With rev-vdW-DF2//r²SCAN+rVV10, we obtain for the reaction Ru(tmm)(CO)3 → Ru(tmm)(CO)2* + CO (Ru(tmm)(CO)3 = tricarbonyl(trimethylenemethane)ruthenium) at a full inhibitor layer of (dimethylamino)trimethylsilane (bound by SiMe3(NMe2) + H* → SiC3H9* + C2H7N; 3.4 per nm²), less one molecule per cell, on amorphous InGaZnO₄ with 6.9 OH/nm² (A = 1.16 nm² per cell) (remark: not checked against measurements; one patch of a glass that a learned potential made; the slab has a lower form) a reaction energy from the separated reactants to the adsorbed products of 1.86 eV and a reaction energy between isolated reactants and isolated products of 1.71 eV. Calculations on the reaction Si-O + CH3OH → Si-OCH3 + H-O of one molecule with one Si-O bond in amorphous SiO2 (at one 1.62 Å bond picked as typical, with the attacked Si bonded to 4 O, and the leaving O to 2 Si at an angle of 142° to the bond) with rev-vdW-DF2 on r²SCAN+rVV10 geometries (remark: the same calculation in r2SCAN+rVV10 missed its lab check on reaction energies; a learned potential made the glass) yield a ΔE_rxn (vs. free molecule + empty glass, negative = favourable) of 0.48 eV.